Simulation summary

Within RPBE//r2SCAN+rVV10, the etch step (*Si)SiCl3 + Cl(g) → *Si• + SiCl4(g) (Cl• breaking the last Si-Si back bond; once the site has reacted with 2 Cl2) on Cl-terminated Si(100)-(2×1), one Cl per dimer atom (1.18 nm² slab cell) (remark: r2SCAN+rVV10 missed its lab check on barriers; includes the strain of a crowded layer; its electronic state is in doubt; semilocal DFT tends to lower or remove radicals' barriers) is found to have a backward barrier from the adsorbed product state of 6.09 eV.